DFT results

## AlCu2InTe4 in I-4, tetragonal
the study of doping limits (r²SCAN+rVV10, against HSE06's band edges) results
lowest Fermi level attainable by p-type doping, referenced to the VBM: -0.28 eV
n-type Fermi-level limit below E_C: 0.82 eV

## Au3Mg2NbO6 in C2/m, monoclinic
the study of doping limits (r²SCAN, against HSE06's band edges) results
lowest Fermi level attainable by p-type doping, referenced to the VBM: -1.04 eV
n-type Fermi-level limit below E_C: 1.42 eV

## KO2Sb in C2/c, monoclinic
the study of doping limits (r²SCAN, against HSE06's band edges) results
lowest Fermi level attainable by p-type doping, referenced to the VBM: 0.33 eV
n-type Fermi-level limit below E_C: 0.10 eV
min(n-type doping limit below CBM, p-type doping limit above VBM): 0.10 eV

## Cd2SSe in P213, cubic
the study of doping limits (r²SCAN+rVV10, against HSE06's band edges) results
lowest Fermi level attainable by p-type doping, referenced to the VBM: -0.18 eV
n-type Fermi-level limit below E_C: -1.17 eV